formula & space group & case & theory & remark & result \\
\hline
cubic Si$_{64}$Se & P$\bar{4}$3m & - & DFT (r2SCAN) & has imaginary modes; may be too low, without LO-TO splitting & highest phonon frequency ω$_{max}$ 506 cm-1 \\
monoclinic Ag$_{2}$TeSe & Cm & electron carriers & r2SCAN with spin–orbit coupling & The undoped crystal's own electrons and holes change the coefficient by 10 μV/K or more up to 10²¹ per cm³ at 300 K, up to 10²¹ at 600 K and up to 10²¹ at 900 K, and the second set's often at heavier doping and lower temperature too. Those values hang on the overlap, and on giving electrons and holes the same relaxation time. r2SCAN can close a real gap. HSE06 gives these bands no gap & S (600 K, doping 1e+18 cm⁻³) -19 uV/K; S (600 K, doping 1e+19 cm⁻³) -19 uV/K; S (600 K, doping 1e+20 cm⁻³) -19 uV/K; S (600 K, doping 1e+21 cm⁻³) -22 uV/K \\
triclinic V$_{2}$Si$_{4}$O$_{11}$ & P$\bar{1}$ & - & r2SCAN+U and HSE06 & - & high-frequency dielectric constant 3.04; ionic part of the relative permittivity 4.50; refraction index 1.74; birefringence 0.116; reflectance R (hν < E$_{g}$) 0.074; electronic dipole polarizability 19.0 Å³ per formula unit \\
orthorhombic silicon phosphide & Cmc2$_{1}$ & - & r2SCAN+rVV10 and r2SCAN & - & elastic constant C$_{44}$ 16.5 GPa; elastic constant C$_{55}$ 8.9 GPa; elastic constant C$_{66}$ 43.5 GPa \\
CaZnO2 & Pnma & electrons & HSE06 with spin–orbit coupling & - & maximum PF/τ at 300 K 2.5 ×10¹⁰ W/(m K² s); maximum PF/τ at 600 K 6.9 ×10¹⁰ W/(m K² s); maximum PF/τ at 900 K 12 ×10¹⁰ W/(m K² s) \\
Ru2NbAl & Fm-3m & - & HSE06 with spin–orbit coupling & - & σ/τ at zero doping and T = 300 K 0.045 ×10¹⁸ per Ω m s; σ/τ at zero doping and T = 600 K 0.85 ×10¹⁸ per Ω m s; σ/τ at zero doping and T = 900 K 3.0 ×10¹⁸ per Ω m s \\
trigonal La$_{2}$O$_{2}$Se (lanthanum oxyselenide) & P$\bar{3}$m1 & hole-type charge carriers & r2SCAN with spin–orbit coupling & - & S (900 K, doping 1e+18 cm⁻³) 687 uV/K; S (900 K, doping 1e+19 cm⁻³) 489 uV/K; S (900 K, doping 1e+20 cm⁻³) 296 uV/K; S (900 K, doping 1e+21 cm⁻³) 133 uV/K \\
SrCuCr2O8 & P-1 & - & DFT (r2SCAN) & - & averaged Sr self-IFC 47 N/m; averaged Cu self-IFC 184 N/m; averaged Cr self-IFC 974 N/m; averaged O self-IFC 265 N/m \\
monoclinic Mg$_{3}$TeSe$_{2}$ & Cc & - & r2SCAN and r2SCAN+rVV10 & - & high-frequency dielectric constant 4.54; ionic part of the relative permittivity 2.40; refraction index 2.13; birefringence 0.003; reflectance R (hν < E$_{g}$) 0.131; electronic dipole polarizability 21.9 Å³ per formula unit \\
trigonal BaMoSbO$_{6}$ & P312 & - & r2SCAN+U and HSE06 & - & ε$_{s}$ 12.4 \\
PbMnO3 & Pm-3m & - & r2SCAN+U & has imaginary modes; may be too low, without LO-TO splitting & highest phonon frequency ω$_{max}$ 641 cm-1 \\
D1a MoNi$_{4}$ & - & - & DFT (r2SCAN) & - & dimensionless electron–phonon coupling (EPC) strength λ 0.31; relative contribution of the three lowest phonon branches to λ 27 %; T$_{c}$ 0.00 K; superconducting Tc from anisotropic theory 0.00 K; phonon-enhanced Sommerfeld coefficient 18 mJ/(K² mol of formula units); spin-summed density of states at the Fermi energy 1.19 per eV per atom \\
monoclinic AgCd$_{2}$GaSe$_{4}$ & Pm & - & HSE06 with spin–orbit coupling & - & intrinsic carrier concentration at 300 K 2.7e+18 per cm³; intrinsic carrier concentration at 600 K 1.1e+19 per cm³; intrinsic carrier concentration at 900 K 2.3e+19 per cm³ \\
MgMnCr4Se8 & F-43m & - & DFT (r2SCAN) & - & net spin moment 1.21 μB/atom \\
Sr2CaO3 & Fddd & holes & r2SCAN with spin–orbit coupling & - & S (600 K, doping 1e+18 cm⁻³) 808 uV/K; S (600 K, doping 1e+19 cm⁻³) 610 uV/K; S (600 K, doping 1e+20 cm⁻³) 413 uV/K; S (600 K, doping 1e+21 cm⁻³) 225 uV/K \\
FeNbS5 & P21/m & at 300 K & r2SCAN+rVV10 & - & third-order force as a percentage of the second-order force for classical thermal displacements 17; 100 × τ$_{4ph}$⁻¹/τ$_{total}$⁻¹ for heat-carrying modes 5; 100 × κ$_{C}$/(κ$_{P}$ + κ$_{C}$) 3 \\
monoclinic ZnGeO$_{3}$ (zinc metagermanate) & C2/c & - & DFT (r2SCAN) & - & highest phonon frequency ω$_{max}$ 879 cm-1; highest long-wavelength LO phonon frequency ω$_{LO}$ 864 cm-1; phonon band centre 377 cm-1; Debye temperature θ$_{D}$ from the average phonon frequency 723 K; largest phonon band gap 107 cm-1; zero-point energy correction 70.1 meV per atom \\
tetragonal Ag$_{2}$MgGeO$_{4}$ & I$\bar{4}$ & - & r2SCAN with spin–orbit coupling & The undoped crystal's own electrons and holes change the coefficient by 10 μV/K or more up to 10¹⁸ per cm³ at 600 K and up to 10²⁰ at 900 K, and the second set's often at heavier doping and lower temperature too. Those values, of which some even have their sign reversed, hang on the gap, and on giving electrons and holes the same relaxation time. r2SCAN usually makes a gap too narrow. HSE06 gives these bands a gap of 1.93 eV & ratio of a-axis electrical conductivity to relaxation time at 600 K without doping 0.0087 ×10¹⁸ per Ω m s; ratio of a-axis electrical conductivity to relaxation time at 900 K without doping 0.18 ×10¹⁸ per Ω m s; ratio of c-axis electrical conductivity to relaxation time at 600 K without doping 0.0078 ×10¹⁸ per Ω m s; ratio of c-axis electrical conductivity to relaxation time at 900 K without doping 0.16 ×10¹⁸ per Ω m s \\
rhombohedral Zn$_{3}$In$_{2}$Te$_{6}$ & R3 & electron carriers & HSE06 with spin–orbit coupling & - & S (300 K, doping 1e+18 cm⁻³) -254 uV/K; S (300 K, doping 1e+19 cm⁻³) -97 uV/K; S (300 K, doping 1e+20 cm⁻³) -65 uV/K \\
tetragonal BaInAlTe$_{4}$ & P4/nbm & 300 K & r2SCAN+rVV10 & - & phonon thermal conductivity along the a axis 1.6 W/m-K; b-axis lattice thermal conductivity 1.6 W/m-K; κ$_{lat}$ (c axis) 2.2 W/m-K \\
Ni2PdSb6 & P-31m & - & DFT (r2SCAN) & - & density of states at the Fermi energy including spin-orbit interaction 0.35 per eV per atom \\
rhombohedral CaIr(BO$_{3}$)$_{2}$ & R$\bar{3}$ & - & DFT (r2SCAN) & without LO-TO splitting & ω$_{max}$(Γ) 1201 cm-1 \\
Hf3Ni4Sb4 & I-42m & - & DFT (r2SCAN) & signs depend on the cell's orientation & piezoelectric matrix element e$_{14}$ (stress-charge form) 0.02 C/m2; piezoelectric matrix element e$_{36}$ (stress-charge form) 0.06 C/m2 \\
Ba2SiTe2S2 & P21/m & - & r2SCAN+rVV10 & - & averaged Ba self-IFC 61 N/m; averaged Si self-IFC 249 N/m; averaged Te self-IFC 82 N/m; averaged S self-IFC 130 N/m \\